Computed values

Within HSE06 on r2SCAN+rVV10 geometries, a monolayer of Ga2S2Se adopting the α-In2Se3 structure, layer sequence S–Ga–Se–Ga–S from top to bottom (geometry optimized from a polar guess, CN 4 metal at the bottom and CN 6 metal at the top) (remark: not checked against measurements) is found to have an out-of-plane 2D polarization (positive upward) of -13.34 pC/m and an electrostatic potential step (vacuum above minus below) of -1.507 V.